DFT results

* monoclinic Mg3In2SnO8 (magnesium indium tin oxide) in Cm, neutral Li interstitial defect (Li_i), vs. pure elements, 28 atoms/cell: r2SCAN energy of formation 0.07 eV
* orthorhombic Ti3AlB4 (titanium aluminum boride) in Pmmm, neutral missing Ti atom (VTi) (12-fold site), 32-atom simulation cell: r2SCAN+rVV10 density of states within about 0.4 eV of the Fermi energy 0.366 states/eV per atom